{"formula": "NaLi5MnCl8", "sg": "Immm", "xc": "DFT-PBE", "mean bond length at the Li site for 6-fold coordination [Å]": 2.623}
{"formula": "NbZn3", "case": "(111)-oriented film, ≈9 Å thick, Zn → Ag substitution at the outermost Zn sites", "xc": "DFT-PBEsol", "calculated energy band gap [eV]": 0.0}
{"formula": "SrPtAs", "sg": "P63/mmc", "case": "Ge dopant on an As site, 1/8 substitution", "xc": "DFT-PBE", "a [Å]": 4.302, "unit cell dimension c [Å]": 9.052, "average distance from the dopant site to its 3 nearest neighbors [Å]": 2.431, "change in average atomic volume [%]": -0.071}
{"formula": "ordered Hg0.2Zn0.8Se0.1S0.5Te0.4", "sg": "R3m", "xc": "Stillinger-Weber (force field)", "remark": "doubtful: the cell and its end members may not have kept one structure", "alloy formation enthalpy from the R3m parent compounds HgZn4Se3Te2 and HgZn4S3Te2 [meV/atom]": 3.677}